{"compound": "PdAuAl4", "space_group": "P4/mmm", "system": "(101) surface, 3.4 Å film", "method": "DFT (LDA)", "remark": "doubtful", "density of states N(E) averaged over approximately EF ± 0.2 eV [states/eV per atom]": 0.403}
{"compound": "FePd3Au", "space_group": "C2/c", "system": "(001) surface, 9.0 Å film", "method": "DFT-PBEsol", "density of states N(E) averaged over approximately EF ± 0.2 eV [states/eV per atom]": 0.801, "spin polarisation in the vicinity of the Fermi level [%]": -62.26, "largest local magnetic moment (spin contribution) [μ_B]": 3.352}
{"compound": "Sc4Pd2AuIn (11-20)", "space_group": "R-3m", "system": "11.8 Å thick film", "method": "DFT-HSE06", "density of states N(E) averaged over approximately EF ± 0.2 eV [states/eV per atom]": 0.540}
{"compound": "Ta2InSe2S2 (100)", "space_group": "Imm2", "system": "5.1 Å thick film", "method": "DFT-r2SCAN", "density of states N(E) averaged over approximately EF ± 0.2 eV [states/eV per atom]": 0.307}
{"compound": "Pd5Sn", "space_group": "Cmmm", "method": "rev-vdW-DF2", "density of states N(E) averaged over approximately EF ± 0.2 eV [states/eV per atom]": 0.696}
{"compound": "V11Pt (001)", "space_group": "Immm", "system": "6.2 Å thick film", "method": "r2SCAN+SOC", "density of states N(E) averaged over approximately EF ± 0.2 eV [states/eV per atom]": 1.410}
{"compound": "V7Ge", "space_group": "I4/mmm", "system": "(100) surface, 4.2 Å film", "method": "vdW-DF2", "density of states N(E) averaged over approximately EF ± 0.2 eV [states/eV per atom]": 1.143}
{"compound": "ScZrZn2", "system": "(010) slab, thickness ≈ 14 Å, indexed as {110} in the underlying cubic cell, Li substituted for the outermost Sc", "method": "DFT-r2SCAN", "density of states N(E) averaged over approximately EF ± 0.2 eV [states/eV per atom]": 0.722}
{"compound": "Co3Ni8", "space_group": "C2/m", "system": "(100) surface, 7.5 Å film", "method": "DFT-r2SCAN", "density of states N(E) averaged over approximately EF ± 0.2 eV [states/eV per atom]": 1.035, "spin polarisation in the vicinity of the Fermi level [%]": -69.72, "largest local magnetic moment (spin contribution) [μ_B]": 2.102}
{"compound": "ScAlGe", "space_group": "Cmcm", "method": "DFT-r2SCAN", "density of states N(E) averaged over approximately EF ± 0.2 eV [states/eV per atom]": 0.283}
{"compound": "IrCo2Al (110)", "space_group": "P4/mmm", "system": "9.2 Å thick film", "method": "DFT (LDA)", "density of states N(E) averaged over approximately EF ± 0.2 eV [states/eV per atom]": 1.475, "spin polarisation in the vicinity of the Fermi level [%]": -12.42, "largest local magnetic moment (spin contribution) [μ_B]": 0.832}
{"compound": "Ta3NbV", "space_group": "C2/m", "system": "(100) surface, 19.8 Å film", "method": "mBEEF", "density of states N(E) averaged over approximately EF ± 0.2 eV [states/eV per atom]": 1.425}
{"compound": "Zr6Al2P (10-10)", "space_group": "P-62m", "system": "19.5 Å thick film", "method": "DFT (LDA)", "density of states N(E) averaged over approximately EF ± 0.2 eV [states/eV per atom]": 0.993}
{"compound": "Sc3Rh4Zn (10-10)", "space_group": "R-3m", "system": "6.4 Å thick film", "method": "AM05", "density of states N(E) averaged over approximately EF ± 0.2 eV [states/eV per atom]": 0.475}
{"compound": "MgScZr", "system": "(100) slab, ~8 Å thick", "method": "DFT (LDA)", "density of states N(E) averaged over approximately EF ± 0.2 eV [states/eV per atom]": 1.139}
{"compound": "ScPdSi", "space_group": "Pnma", "system": "(001) surface, 7.5 Å film", "method": "r2SCAN+SOC", "density of states N(E) averaged over approximately EF ± 0.2 eV [states/eV per atom]": 0.781}
{"compound": "RuPtZnAl (110)", "space_group": "F-43m", "system": "17.0 Å thick film", "method": "DFT-r2SCAN", "remark": "doubtful", "density of states N(E) averaged over approximately EF ± 0.2 eV [states/eV per atom]": 0.450}
{"compound": "SrFeCoSi2 (100)", "space_group": "I-4m2", "system": "7.9 Å thick film", "method": "DFT-HSE06", "density of states N(E) averaged over approximately EF ± 0.2 eV [states/eV per atom]": 0.179, "spin polarisation in the vicinity of the Fermi level [%]": 92.74, "largest local magnetic moment (spin contribution) [μ_B]": 2.474}
{"compound": "Sc3RhGa2 (110)", "space_group": "P4/mmm", "system": "7.0 Å thick film", "method": "r2SCAN+D3(BJ)-ATM", "density of states N(E) averaged over approximately EF ± 0.2 eV [states/eV per atom]": 0.879}
{"compound": "Ru2PtNiAl4 (110)", "space_group": "P4/mmm", "system": "4.3 Å thick film", "method": "DFT-PBEsol", "remark": "doubtful", "density of states N(E) averaged over approximately EF ± 0.2 eV [states/eV per atom]": 0.812}
{"compound": "MnAl3 (100)", "space_group": "P4_2/mnm", "system": "15.5 Å thick film", "method": "r2SCAN+rVV10", "density of states N(E) averaged over approximately EF ± 0.2 eV [states/eV per atom]": 0.256, "spin polarisation in the vicinity of the Fermi level [%]": 30.63, "largest local magnetic moment (spin contribution) [μ_B]": 4.044}
{"compound": "AgSnCrSe3 (010)", "space_group": "Cmcm", "system": "14.4 Å thick film", "method": "vdW-DF2", "density of states N(E) averaged over approximately EF ± 0.2 eV [states/eV per atom]": 0.172, "spin polarisation in the vicinity of the Fermi level [%]": 91.44, "largest local magnetic moment (spin contribution) [μ_B]": 2.900}
{"compound": "MgScZn3 (001)", "space_group": "Cmcm", "system": "8.7 Å thick film", "method": "DFT-HSE06", "density of states N(E) averaged over approximately EF ± 0.2 eV [states/eV per atom]": 0.554}
{"compound": "Cr5Al (101)", "space_group": "P4/mmm", "system": "8.2 Å thick film", "method": "BLYP", "remark": "doubtful", "density of states N(E) averaged over approximately EF ± 0.2 eV [states/eV per atom]": 1.093, "spin polarisation in the vicinity of the Fermi level [%]": 7.38, "largest local magnetic moment (spin contribution) [μ_B]": 3.847}
{"compound": "NaCd4As3", "space_group": "R-3m", "method": "DFT-PBEsol", "density of states N(E) averaged over approximately EF ± 0.2 eV [states/eV per atom]": 0.042}
{"compound": "V3Au2 (110)", "space_group": "I4/mmm", "system": "4.3 Å thick film", "method": "DFT-PBEsol", "density of states N(E) averaged over approximately EF ± 0.2 eV [states/eV per atom]": 0.931}
{"compound": "Mg4YAg (001)", "space_group": "Pmma", "system": "7.6 Å thick film", "method": "DFT-PBEsol", "density of states N(E) averaged over approximately EF ± 0.2 eV [states/eV per atom]": 0.943}
{"compound": "AuZn2Ga (110)", "space_group": "P4/mmm", "system": "12.3 Å thick film", "method": "DFT-PBEsol", "density of states N(E) averaged over approximately EF ± 0.2 eV [states/eV per atom]": 0.249}
{"compound": "SrAg2Zn (11-20)", "space_group": "R-3m", "system": "9.1 Å thick film", "method": "BEEF-vdW", "density of states N(E) averaged over approximately EF ± 0.2 eV [states/eV per atom]": 0.400}
{"compound": "ScV2 (110)", "space_group": "I4/mmm", "system": "6.7 Å thick film", "method": "DFT-PBEsol", "density of states N(E) averaged over approximately EF ± 0.2 eV [states/eV per atom]": 1.610}
{"compound": "TiRh3", "system": "(111) slab, ~13 Å thick, outermost Rh replaced by Zn", "method": "DFT-PBEsol", "density of states N(E) averaged over approximately EF ± 0.2 eV [states/eV per atom]": 0.661}
{"compound": "HfTiSe2Te2", "space_group": "Cm", "method": "r2SCAN-L", "density of states N(E) averaged over approximately EF ± 0.2 eV [states/eV per atom]": 0.235}